Computed values

PBEsol on HSE06 geometries predicts that Be on C's site in 4H-SiC (space group P63mc) (4H polytype, charge -1, spin 1/2, on the quasi-cubic site of C, about Cs symmetry, nucleus: Si with 3 C at 1.88 to 1.92 Å and 1 Be at 2.02 Å, 2.02 Å from the atom with the most spin, mean of 2 alike) (remark: the isotropic part lacks core polarization) has a Fermi-contact hyperfine coupling a for silicon-29 of -127 MHz and an anisotropic HF interaction constant b for ²⁹Si (defined by A∥ = a + 2b) of -25.5 MHz.

r2SCAN on HSE06 geometries gives lithium at an interstitial site paired with a magnesium substitutional on silicon in alpha-quartz SiO2 (space group P3221) (charge 0, spin 1/2, about C1 symmetry, nucleus: Si with 4 O at 1.60 to 1.63 Å, 3.32 Å from the atom with the most spin) (remark: the isotropic part lacks core polarization) a Fermi-contact hyperfine coupling a for silicon-29 of 1.40 MHz and an anisotropic HF interaction constant b for ²⁹Si (defined by A∥ = a + 2b) of -0.41 MHz.

r2SCAN on HSE06 geometries predicts that substitutional antimony paired with substitutional gold in Si-I (charge -1, spin 1/2, about Cs symmetry, nucleus: Si with 4 Si at 2.36 to 2.37 Å, 5.89 Å from the atom with the most spin, mean of 2 alike) (remark: the isotropic part lacks core polarization) has a Fermi-contact hyperfine coupling a for silicon-29 of -36.4 MHz and an anisotropic HF interaction constant b for ²⁹Si (defined by A∥ = a + 2b) of -4.28 MHz.

PBEsol on HSE06 geometries gives a silver substitutional on silicon in beta-Si3N4 (charge +1, spin 2, about Cs symmetry, nucleus: Si with 4 N at 1.71 to 1.74 Å, 4.14 Å from the atom with the most spin, mean of 2 alike) (remark: the ground state is unsure; the isotropic part lacks core polarization) a Fermi-contact hyperfine coupling a for silicon-29 of 3.05 MHz and an anisotropic HF interaction constant b for ²⁹Si (defined by A∥ = a + 2b) of -0.27 MHz.